DFT results

According to r2SCAN+rVV10, the band of the Si-O stretch of OH bonded to Si (mixed with the bend of OH bonded to Si; motion of the slab's own bonds; the 2nd highest in wavenumber of 3 such; one mode per cell) at the reacting site after the step O-H* + SiMe3Cl → O-SiMe3* + HCl on amorphous SiO$_2$ surface model (OH coverage = 4.1 nm⁻²) (cell area 1.5 nm²) (remark: one small patch, and a learned potential made the glass; the product may have lower forms) has an average bond length for the stretching mode of 1.595 Å, a bond-projected interatomic force constant in Cartesian coordinates of 31.9 eV/Å² and a participation of the named motion in the band of 50 %. According to rev-vdW-DF2, the band of the Hf-Cl stretch of Cl bonded to Hf and La (one mode per cell) at the reacting site after the step HfCl4 → HfCl3* + Cl* on bare hexagonal La$_2$O$_3$(0001) (cell area 1.2 nm²) (remark: other bonds also changed, which the equation doesn't show; the product may have lower forms) has an average bond length for the stretching mode of 2.441 Å. According to rev-vdW-DF2, the band of the symmetric N-H stretch of NH2 bonded to two Mo (2 modes per cell) at the reacting site after the step N2H4 → NH2* + NH2* (N2H4 dissociates at its N-N bond) on clean Mo(110) surface (cell area 1.1 nm²) (remark: the product may have lower forms) has an average bond length for the stretching mode of 1.027 Å. According to r2SCAN+rVV10, the band of the symmetric C-H stretch of CH3 bonded to Si (3 modes per cell) at the reacting site after the step SiMe3(NMe2) → SiMe3* + NMe2* on bare β-Ga2O3(010) (1.4 nm² cell) (remark: the product may have lower forms) has an average bond length for the stretching mode of 1.096 Å and a bond-projected interatomic force constant in Cartesian coordinates of 29.5 eV/Å². At the PBEsol level, the band of the Mo-N stretch of N bonded to two C and Mo (mixed with the skeletal bend at Mo bonded to three N and Si; symmetric N-C stretch of CH3 bonded to N; one mode per cell) at the reacting site after the step Si-H* + Mo(NtBu)2(NMe2)2 → Si-Mo(NtBu)2(NMe2)* + HNMe2 on H-terminated Si(100)-(2×1) (one H per dimer atom) (cell area 1.2 nm²) (remark: the product may have lower forms) shows an average bond length for the stretching mode of 1.945 Å. According to PBEsol, the band of the antisymmetric Co-C stretch of CH bonded to two C and Co (2 modes per cell) at the reacting site after the step CoCp(CO)2 → Co(C5H5)(CO)* + CO* on clean Rh(111) surface (cell area 1.0 nm²) (remark: the product may have lower forms) has an average bond length for the stretching mode of 2.056 Å. According to PBEsol, the band of the C-O stretch of CO bonded to Mo (the lower in wavenumber of 2 such; 4 modes per cell) at the reacting site after the step Mo(CO)6 → Mo(CO)5* + CO* on clean Al(111) surface (cell area 1.1 nm²) (remark: the product may have lower forms) has an average bond length for the stretching mode of 1.158 Å. At the PBEsol level, the band of the symmetric Mo-O stretch of O bonded to Mo (one mode per cell) at the reacting site before the step O-H* + O-MoO2Cl* → (O)2MoO2* + HCl (earlier: MoO2Cl2 binds at O-H and loses Cl as HCl) on amorphous InGaZnO$_4$ surface model (OH coverage = 6.9 nm⁻²) (cell area 1.2 nm²) (remark: one small patch, and a learned potential made the glass) shows an average bond length for the stretching mode of 1.704 Å. According to rev-vdW-DF2, the band of the Ga-N stretch of N bonded to two C and Ga (mixed with the skeletal bend at N bonded to two C and Ga; the higher in wavenumber of 2 such; one mode per cell) at the reacting site after the step SiMe3(NMe2) → SiMe3* + NMe2* on bare GaAs(110) (cell area 1.4 nm²) (remark: the product may have lower forms) has an average bond length for the stretching mode of 1.887 Å. At the r2SCAN+rVV10 level, the band of the Mo-O stretch of O bonded to Al and Mo (one mode per cell) at the reacting site after the step O-MoCl4* + H2O → O-MoCl3(OH)* + HCl (earlier: MoCl5 binds at O-H and loses Cl as HCl) on hydroxylated (0001) surface of α-Al$_2$O$_3$ at a bridging OH coverage of 15.3 nm⁻² (cell area 1.4 nm²) (remark: the product may have lower forms) shows an average bond length for the stretching mode of 1.733 Å and a bond-projected interatomic force constant in Cartesian coordinates of 38.5 eV/Å². At the r2SCAN+rVV10 level, the band of the antisymmetric N-H stretch of weakly hydrogen-bonded NH2 bonded to Si (one mode per cell) at the reacting site after the step N-HfCl3* + N2H4 → N-HfCl2(NHNH2)* + HCl (earlier: HfCl4 binds at N-H and loses Cl as HCl) on β-Si$_3$N$_4$(0001) with NH$_2$ and NH coverages of 6.0 and 6.0 nm⁻² (cell area 1.5 nm²) (remark: the product may have lower forms) shows an average bond length for the stretching mode of 1.010 Å, a bond-projected interatomic force constant in Cartesian coordinates of 42.0 eV/Å² and a hydrogen-bond H···acceptor distance (Cl or N acceptor) of 2.43 Å. At the PBEsol level, the band of the C-H stretch of CH bonded to two C and Ir (the higher in wavenumber of 2 such; 4 modes per cell) at the reacting site after the step RuCp2 → Ru(C5H5)* + C5H5* on Ir(111), with a quarter layer of O in fcc hollows (2×2) (cell area 1.0 nm²) (remark: the product may have lower forms) shows an average bond length for the stretching mode of 1.094 Å. According to rev-vdW-DF2, the band of the symmetric Ru-C stretch of CH bonded to two C and Ru (mixed with the bend of OH bonded to Hf and Ru; one mode per cell) at the reacting site after the step O-H* + Ru(EtCp)(dmpd) → O-Ru(EtCp)* + Hdmpd (dmpd = 2,4-dimethylpentadienyl) on hydroxylated ($\bar{1}$11)-oriented monoclinic HfO$_2$ surface with 2.3 × 10¹⁴ terminal and 2.3 × 10¹⁴ bridging OH per cm² (cell area 1.3 nm²) (remark: the product may have lower forms) has an average bond length for the stretching mode of 2.137 Å. At the rev-vdW-DF2 level, the band of the Ge-S stretch of SH bonded to Ge (2 modes per cell) at the reacting site before the step S-H* + MoO2Cl2 → S-MoO2Cl* + HCl on Ge(100)-2×1 saturated with one SH and one H per dimer (SH groups aligned on one side of the row) (cell area 1.3 nm²) shows an average bond length for the stretching mode of 2.262 Å. At the rev-vdW-DF2 level, the band of the Mo-Cl stretch of Cl bonded to two Co and Mo (one mode per cell) at the reacting site after the step MoCl5 → MoCl4* + Cl* on bare Co(0001) (0.8 nm² cell) (remark: the product may have lower forms) shows an average bond length for the stretching mode of 2.404 Å. At the PBEsol level, the band of the antisymmetric Ru-O stretch of O bonded to three Ru (3 modes per cell) at the reacting site after the step RuO4 → RuO3* + O* on clean Ru(0001) surface (cell area 1.0 nm²) (remark: the product may have lower forms) shows an average bond length for the stretching mode of 1.972 Å.